Simulation summary

r²SCAN gives an O atom (bonded to 2 Ga and 1 Zn; 3.01 Å from the defect) at an O vacancy with one H 2.4 Å away (charge -1; as H on metal; the missing O was bonded to 3 Ga; the metals nearest to the vacant site are Ga at 1.5 Å, Ga at 1.7 Å, Ga at 2.1 Å, Ga at 3.1 Å and Zn at 3.4 Å) in amorphous oxide of Ga and Zn in the atomic ratio 5:1 (remark: such values missed their lab check; a learned potential made the glass; metals trap two of the electrons; the sign means little, as η is near 1) an oxygen-17 quadrupolar coupling C_Q of 5.08 MHz and an electric field gradient asymmetry parameter of 0.90.
LAK on r2SCAN geometries predicts that an O atom (bonded to 3 Ga; 3.60 Å from the defect) at an O vacancy holding two H (charge 0; as two H on metals; the missing O was bonded to 1 In and 2 Ga; nearest metals Ga at 2.0 Å, In at 2.0 Å, Ga at 2.4 Å, Ga at 3.0 Å and Ga at 3.2 Å) in amorphous oxide of In and Ga in the atomic ratio 1:5 (remark: such values missed their lab check; a learned potential made the glass) has an oxygen-17 quadrupolar coupling C_Q of 5.13 MHz.